First-principles data

HISS predicts that O-site Cl in amorphous In-Zn mixed oxide ([In]:[Zn] = 1:2) (former O site (originally 3 × Zn at 1.92/1.99/2.08 Å, 1 × In at 2.10 Å), E_F at CB edge, vs. 1/2 Cl2 and 1/2 O2) (remark: a learned potential made the glass; not checked against measurements; one site in one model) has a formation energy (charge +1) of 1.61 eV. DD-PBE0 gives (N2)_i in a-InZnO (In:Zn = 5:1) (void-adjacent site, q = 0 geometry: N2 molecule, no metal bond on one N, d(N–In) = 2.56 Å for the other, E_F = E_CBM, referenced to gas-phase N2) (remark: a learned potential made the glass; not checked against measurements; without dispersion; one site in one model) a formation energy (charge 0) of 1.30 eV. optB88-vdW//rev-vdW-DF2 predicts that BI adsorbed on Mo(110) (remark: the same calculation in rev-vdW-DF2 missed its lab check; some starts fell apart, so it may be short-lived) has a formation energy (against BH3(g), HI(g) and H2(g)) of -2.53 eV. RPBE//rev-vdW-DF2 gives SiN(CH3)2 adsorbed on the Si-terminated TiSi(210) surface (b < c < a) (remark: the same calculation in rev-vdW-DF2 missed its lab check) a formation energy (against CH4(g), NH3(g), SiH4(g) and H2(g)) of 2.17 eV.